Calculations on a (110)-oriented surface of CoNi5 (P4/mmm) (3.5 Å film) with DFT (PBEsol) yield a surface energy σ of 2.67 J/m^2. Measurements on CuSbS2 (Pnma) find an optical gap of 1.5 eV (surface oxidised to antimony oxide, optical measurements). Calculations on chalcostibite CuSbS2 (Pnma) with HSE06 hybrid DFT yield a calculated largest Eg near the Fermi energy of 1.582 eV and a calculated ε(lowest unoccupied) − ε(highest occupied) of 1.582 eV. Calculations on LaCu2Zn4 (I4/mmm) with HSE12s yield a mean density of states in a window of roughly ±0.4 eV centred on EF of 0.284 states/eV per atom. With r2SCAN meta-GGA, we obtain for Ag3AuSb4Te4 (Cm) a mean atomic volume of 28.9 Å^3/atom. With r2SCAN meta-GGA, we obtain for a (001)-oriented surface of Pd3Au8 (C2/m) (9.9 Å film) a surface energy σ of 1.47 J/m^2. With r2SCAN meta-GGA, we obtain for FeCo3Ni8 (P-31m) a lattice parameter a of 4.271 Å and a unit-cell parameter c of 8.088 Å. Calculations on Ca2Zn2SiGe (P-6m2) with HSE06 hybrid DFT (remark: doubtful: the average over energy may be far from the value at the Fermi level itself, and can even change the other way) yield a mean density of states in a window of roughly ±0.4 eV centred on EF of 0.191 states/eV per atom. With HSE06 hybrid DFT, we obtain for NiAg2Cu4 (I4mm) a calculated energy band gap of 0.00 eV. Calculations on a neutral Pt-on-Hf antisite (Pt_Hf) in La2HfZrPt2 (C2/c) (24-atom cell) with MVS yield a mean density of states in a window of roughly ±0.4 eV centred on EF of 0.918 states/eV per atom. With r2SCAN+D4, we obtain for a (10-10)-oriented surface of CuAuO2 (P6_3/mmc) (12.9 Å film) a work function φ of 5.89 eV. Calculations on a slab cut parallel to the (11-20) plane of RbRuF6 (about 8 Å thick, with Br for the outermost F) with r2SCAN meta-GGA yield an electron affinity of 6.17 eV. Calculations on Ba3PbV2O8 (Amm2) with DFT (PBEsol) yield an E_form of -2.50 eV per atom. Calculations on an isolated sheet of ordered Hf0.6Ti0.4Se2 (C2/m) (1 layer) with r2SCAN+D3(BJ) yield an E_form of -1.35 eV per atom. With PET-OMat-S (machine-learned potential), we obtain for Pb2Cd2Sn4TeS7 (Cm) an E_form of -0.44 eV per atom. With SevenNet-0+D3(BJ) (machine-learned potential), we obtain for Ru substituting for Mg in MgSiO3 post-perovskite (Cmcm) (1 in 12) (remark: doubtful) a ΔE_sub of 5.78 eV. Calculations on SrRh5P2 (Immm) with PBEsol+DMFT yield a largest paramagnetic-state d-shell local moment at long times of 0.049 μB, a maximum short-time (τ = 0) d-shell moment of 1.199 μB and a quasiparticle mass renormalization of 1.138.